Calculated properties

| Formula | Case | Theory | Remark | Result |
|---|---|---|---|---|
| α-cristobalite SiO2(101) slab bearing 4.9 single silanols (≡Si-OH) per square nanometer of surface | band of the symmetric C-H stretch of CH3 bonded to Si (3 modes per cell) at the reacting site before the step O-SiMe3* + HfCl4 → O-HfCl3* + SiMe3Cl (earlier: SiMe3(NMe2) binds at O-H and loses NMe2 as HNMe2), 1.6 nm² per periodic cell | DFT-PBEsol | - | mean length of the stretching bonds 1.104 Å |
| amorphous InGaZnO4 surface with 6.9 OH groups per nm² | band of the O-H stretch of weakly hydrogen-bonded OH bonded to two Zn (one mode per cell) at the reacting site after the step O-H* + O-AlCl2* → (O)2AlCl* + HCl (earlier: AlCl3 monomer binds at O-H and loses Cl as HCl), 1.2 nm² per periodic cell | DFT-PBEsol | one small patch, and a learned potential made the glass; other bonds also changed, which the equation doesn't show; the product may have lower forms | mean length of the stretching bonds 0.986 Å |
| (2×1) reconstruction of clean Si(001) | band of the Ge-H stretch of GeH3 bonded to Si (the lower in wavenumber of 2 such; one mode per cell) at the reacting site after the step GeH4(g) → GeH3* + H* (at the two atoms of one dimer (bare Si and bare Sn)), 2.4 nm² per periodic cell | rev-vdW-DF2 | the product may have lower forms | mean length of the stretching bonds 1.545 Å |
| β-Si3N4(0001) surface terminated with 6.0 NH2 and 6.0 NH per nm² | band of the antisymmetric Si-N stretch of NH bonded to two Si (one mode per cell) at the reacting site after the step Mo(CO)6 → Mo(CO)5* + CO, 1.5 nm² per periodic cell | rev-vdW-DF2 | the product may have lower forms | mean length of the stretching bonds 1.717 Å |
| adsorbate-free Ru(0001) | band of the symmetric C-H stretch of CH3 bonded to Ga (2 modes per cell) at the reacting site after the step GaMe3 → GaMe2* + Me*, 1.0 nm² per periodic cell | rev-vdW-DF2 | the product may have lower forms | mean length of the stretching bonds 1.102 Å |
| hydroxylated α-Al2O3(0001) (15.3 bridging OH/nm²) | band of the antisymmetric Hf-O stretch of O bonded to two Al and Hf (mixed with the bend of OH bonded to two Al; skeletal bend at Al bonded to six O; the lower in wavenumber of 2 such; one mode per cell) at the reacting site after the step O-H* + (O)2HfCl2* → (O)3HfCl* + HCl (earlier: HfCl4 binds at O-H and loses Cl as HCl, then the grafted group loses Cl as HCl to another O-H), 1.4 nm² per periodic cell | rev-vdW-DF2 | the product may have lower forms | mean length of the stretching bonds 1.929 Å |
| adsorbate-free Mo(110) | band of the antisymmetric C-H stretch of CH3 bonded to C (6 modes per cell) at the reacting site after the step SiH3(NiPr2) → SiH3* + NiPr2*, 1.1 nm² per periodic cell | rev-vdW-DF2 | the product may have lower forms | mean length of the stretching bonds 1.101 Å |
| hydroxylated monoclinic HfO2(-111) slab carrying 2.3 bridging and 2.3 terminal OH groups per square nanometer | band of the Hf-O stretch of OH bonded to Ga and Hf (mixed with the Ga-O stretch of OH bonded to Ga and Hf; one mode per cell) at the reacting site after the step O-H* + GaEt3 → O-GaEt2* + C2H6, 1.3 nm² per periodic cell | r2SCAN+rVV10 | the product may have lower forms | mean length of the stretching bonds 2.130 Å; Cartesian force constant between the bond's two atoms (along the bond) 7.1 eV/Å² |